- NbCo₂Ag (Fm-3m, no. 225): r2SCAN E_form 0.3 eV/atom
- yttrium antimonide (YSb) (P4/mmm, no. 123): r2SCAN E_form -1.0 eV/atom [measured: YSb (NaCl type, Fm-3m): formation enthalpy = -50 kcal/mol]
- Ga₆AsBi₅ (R3, no. 146): PBEsol E_form 0.0 eV/atom
- Lu₄P₃Bi (Pm-3m, no. 221): SOGGA11 E_form -1.5 eV/atom
- PdAu₂ (Cmmm, no. 65): r2SCAN E_form -0.1 eV/atom
- Pb₂MgZnTe₄ (Pm, no. 6): r2SCAN E_form -0.5 eV/atom
- Y₃NiAg₂ (P4/mmm, no. 123): PBEsol E_form -0.3 eV/atom
- Nb₃Ru₂Mo₄ (P-3m1, no. 164): MACE-MPA-0 (machine-learned potential) E_form 0.0 eV/atom
- Ba₂TaSnO₆ (P4/mmm, no. 123): optB86b-vdW (remark: doubtful: it includes the strain energy of another functional's geometry) E_form -2.8 eV/atom
- SrNiPdSi (P-3m1): HSE06 (remark: doubtful: it includes the strain energy of another functional's geometry) E_form -0.6 eV/atom
- Sc₃PtAu₂ (P4/mmm, no. 123): LDA E_form -1.0 eV/atom
- La₆IrO₁₂ (R-3, no. 148): SevenNet-l3i5+D3(BJ) (machine-learned potential) E_form -3.0 eV/atom